Computed values

L11 PtCu in R-3m by vdW-DF-C09 (remark: doubtful: it includes the strain energy of another functional's geometry) → formation energy -0.12 eV per atom
NiAu in R-3m, (10-10) surface, 4.9 Å film by EAM (force field) → surface energy 1.30 J/m²
LiCuSn2 (11-20) surface in P-3m1, 4.2 Å thick film by DFT-PBE → surface energy 0.63 J/m²
HfTiSe4 in P-3m1, neutral Ti-on-Hf antisite, 24-atom cell by DFT-PBE → density of states within about 0.4 eV of the Fermi level 0.253 states/eV per atom